At the LDA level, zinc-blende Sn$_{0.5}$Ge$_{0.5}$ (under an applied pressure of 2 GPa) (remark: without LO-TO splitting) shows a highest phonon wavenumber at q = 0 (without LO–TO splitting) of 249 cm^-1.
At the r2SCAN level, TlVF4 (C2/c) shows a magnetic moment per atom of 0.33 Bohr magnetons per atom.
According to PBE, SnSiC2 (P3m1) has a direction-averaged hole mass m$_h$ (harmonic mean) of 0.459 m₀, a Voigt–Reuss–Hill shear modulus of 114.4 GPa, an isotropic Young's modulus in the Voigt–Reuss–Hill (VRH) scheme of 276.1 GPa, a C11 of 318.2 GPa and a C12 of 84.66 GPa.
According to PBE, ordered Sr$_{0.75}$Ca$_{0.25}$F$_2$ (#221) (remark: without LO-TO splitting) has a highest phonon wavenumber at q = 0 (without LO–TO splitting) of 354 cm^-1.
According to r2SCAN, WVMo$_2$Te$_8$ (#156) (remark: doubtful: it includes the strain energy of another functional's geometry) has an E$_f$ of -0.27 eV/atom.
According to PBEsol, Ga$_3$PAs$_2$ (#156) (-3% uniaxial deformation along [1$\bar{1}$00]) has a direction-averaged hole mass m$_h$ (harmonic mean) of 0.141 m₀, a strain energy per atom of 7.824 meV per atom and a uniaxial normal stress (compression negative) of -3.721 GPa.
At the rev-vdW-DF2 level, NiSe (#216) shows a density of states within about 0.2 eV of the Fermi energy of 1.017 states/eV per atom and a ΔE relative to P4/nmm of 35.17 meV per atom.
At the r2SCAN level, CoPt$_3$AgCd$_3$ (#99) shows a computed band gap of 0.00 eV.